Computed values

rev-vdW-DF2//r2SCAN+rVV10 gives (2,4-dimethylpentadienyl)(ethylcyclopentadienyl)ruthenium adsorbed on amorphous SiO2 with 4.1 OH per nm² (non-dissociative adsorption, θ = 0.69 nm⁻²) (remark: the same calculation in r2SCAN+rVV10 missed its lab check; one small patch, and a learned potential made the glass; the surface is metastable, as it has a lower form) an adsorption energy (negative if bound) of -1.12 eV.